First-principles data

anatase TiO2 with 1 Mg for Ti and 1 O vacancy in 8 formula units, lowest arrangement found, stress-free, space group Cm, the ideal anatase cell's axes a ≤ b / DFT-LDA (remark: not checked against measurements; the anatase cell is probably only metastable; an anion lies between two sites, so this means little; includes local shifts around the defects) / mean polar displacement of Ti along a: 0.000 Å / mean polar displacement of Ti along b: 0.004 Å / mean polar displacement of Ti along c: 0.005 Å
SrTiO3 (perovskite, 4 f.u. cell, 1 Hf in place of Ti), pseudomorphic (001) film on LaNiO3, P4 phase, pseudocubic frame with a ≤ b / DFT (PBEsol) (remark: not checked against measurements; for one orientation of the dopants; omits the quantum motion that keeps real SrTiO3 non-polar; includes local shifts around the defects) / mean polar displacement of Ti along a: 0.000 Å / mean polar displacement of Ti along b: 0.000 Å / mean polar displacement of Ti along c: 0.134 Å